Crystal  Symmetry  Method  Result  lab value
PbMn3Br8  R-3m  r²SCAN+U+rVV10 shifted to the HSE06 gap  refractive index at 589 nm (across c) 2.11; refractive index at 589 nm (along c) 2.02  -
CaB2O4  Cc, no. 9  r²SCAN shifted to the HSE06 gap  refractive index at 589 nm (at 42° from a) 1.68; refractive index at 589 nm (along b) 1.68; refractive index at 589 nm (at 25° from c) 1.71  -
Bi3TeCl7  P3m1  r²SCAN shifted to the HSE06 gap + SOC  refractive index at 589 nm (across c) 2.76; refractive index at 589 nm (along c) 2.52  -
Tl3TmSc2Se6  C2/m, no. 12  r²SCAN+rVV10 shifted to the HSE06 gap  refractive index at 589 nm (along a) 3.15; refractive index at 589 nm (along b) 3.16; refractive index at 589 nm (perpendicular to the ab plane) 3.39  -
SmSI-type HfNCl  -  r²SCAN+rVV10 shifted to the HSE06 gap  refractive index at 589 nm (across c) 2.34; refractive index at 589 nm (along c) 2.24  -
CrTaO4  P2/c  r²SCAN+U shifted to the HSE06 gap  refractive index at 589 nm (along b) 2.22; refractive index at 589 nm (nearly perpendicular to the bc plane) 2.27; refractive index at 589 nm (at 4° from c) 2.29  -
Ti2ICl3  Pmn21  r²SCAN+U+rVV10 shifted to the HSE06 gap  refractive index at 589 nm (along a) 2.10; refractive index at 589 nm (along b) 2.03; refractive index at 589 nm (along c) 1.93  -
SrCe(PO4)2  C2/m, no. 12  r²SCAN shifted to the HSE06 gap  refractive index at 589 nm (along b) 1.83; refractive index at 589 nm (at 21° from a) 1.85; refractive index at 589 nm (at 23° from c) 1.90  -
K2NaHTe  P4/mmm, no. 123  r²SCAN+rVV10 shifted to the HSE06 gap  refractive index at 589 nm (across c) 2.13; refractive index at 589 nm (along c) 2.01  -
C5H6O6U  P21/c  r²SCAN+rVV10 shifted to the HSE06 gap  refractive index at 589 nm (at 37° from c) 1.70; refractive index at 589 nm (at 38° from a) 1.72; refractive index at 589 nm (along b) 1.75  -
CsAuF4  Immm, no. 71  r²SCAN shifted to the HSE06 gap  refractive index at 589 nm (along a) 1.51; refractive index at 589 nm (along b) 1.70; refractive index at 589 nm (along c) 1.71  -
YTiIrO6  C2/c, no. 15  r²SCAN shifted to the HSE06 gap  refractive index at 589 nm (along b) 0.39; refractive index at 589 nm (at 7° from a) 1.70; refractive index at 589 nm (nearly perpendicular to the ab plane) 3.17  -
BiZnO2I  P21/m, no. 11  r²SCAN shifted to the HSE06 gap + SOC  refractive index at 589 nm (along b) 2.35; refractive index at 589 nm (nearly perpendicular to the ab plane) 2.39; refractive index at 589 nm (at 7° from a) 2.51  -
Rb2LaDySe4  P2/m  r²SCAN+rVV10 shifted to the HSE06 gap  refractive index at 589 nm (perpendicular to the ab plane) 2.29; refractive index at 589 nm (along b) 2.45; refractive index at 589 nm (along a) 2.45  -
kovdorskite (Mg2(PO4)(OH)·3H2O)  -  r²SCAN shifted to the HSE06 gap  refractive index at 589 nm (at 7° from c) 1.53; refractive index at 589 nm (along b) 1.54; refractive index at 589 nm (nearly perpendicular to the bc plane) 1.55  refractive index = 1.542 (kovdorskite, at 589 nm, single value given for monoclinic crystal)
MnCr2O4  Pnma, no. 62  r²SCAN+U shifted to the HSE06 gap  refractive index at 589 nm (along a) 2.23; refractive index at 589 nm (along b) 2.29; refractive index at 589 nm (along c) 2.26  -
RbAgZnTe2  Cmme, no. 67  r²SCAN+rVV10 shifted to the HSE06 gap  refractive index at 589 nm (along a) 2.72; refractive index at 589 nm (along b) 2.59; refractive index at 589 nm (along c) 2.75  -
NaY2BiO6  R3, no. 146  r²SCAN shifted to the HSE06 gap  refractive index at 589 nm (across c) 2.04; refractive index at 589 nm (along c) 2.00  -
Cs2ReO3Cl3  Pnma, no. 62  r²SCAN+rVV10 shifted to the HSE06 gap  refractive index at 589 nm (along a) 1.81; refractive index at 589 nm (along b) 1.97; refractive index at 589 nm (along c) 1.96  -
Rb2AuBrF8  Immm, no. 71  r²SCAN shifted to the HSE06 gap  refractive index at 589 nm (along a) 1.45; refractive index at 589 nm (along b) 1.74; refractive index at 589 nm (along c) 1.75  -
Pb4SnTeS4  R3m, no. 160  r²SCAN+rVV10 shifted to the HSE06 gap  refractive index at 589 nm (across c) 5.27; refractive index at 589 nm (along c) 5.11  -
Pb2OF2  P42/nmc, no. 137  r²SCAN shifted to the HSE06 gap  refractive index at 589 nm (across c) 2.06; refractive index at 589 nm (along c) 2.08  -
C16H11OCl  P1  r²SCAN+rVV10 shifted to the HSE06 gap  refractive index at 589 nm (at 28° from a) 1.58; refractive index at 589 nm (at 33° from b) 2.03; refractive index at 589 nm (at 34° from c) 2.54  -
LiTeF5  Cc, no. 9  r²SCAN shifted to the HSE06 gap  refractive index at 589 nm (at 40° from c) 1.48; refractive index at 589 nm (along b) 1.55; refractive index at 589 nm (at 16° from a) 1.57  -